First-principles data

compound & symmetry & case & measured & method & remark & result \\
\hline
MnO (manganese monoxide) & #12 & - & MnO (phase not stated): ordered moment 4.58 μB (for Mn, type-II antiferromagnetic phase) & LDA & - & N(E) within ~0.2 eV of E$_F$ 0.574 states/eV per atom; spin polarization near the Fermi level 56.75 %; maximum spin magnetic moment on a single atom 3.281 Bohr magnetons \\
PdNiSi2 & P4mm & at 3 GPa & - & GGA-PBE & - & N(E) within ~0.2 eV of E$_F$ 0.276 states/eV per atom; mean carrier speed at the Fermi energy 6.435 10⁵ m/s \\
FeF$_2$ (ferrous fluoride) & #136 & - & ordered moment 4 μB (for Fe, 23 K) & LDA & not the ground state & N(E) within ~0.2 eV of E$_F$ 0.562 states/eV per atom; spin polarization near the Fermi level -100 %; maximum spin magnetic moment on a single atom 3.792 Bohr magnetons \\
lutetium nickel silicide Lu$_2$NiSi$_3$ & #187 & - & - & GGA-PBEsol & - & N(E) within ~0.2 eV of E$_F$ 0.694 states/eV per atom \\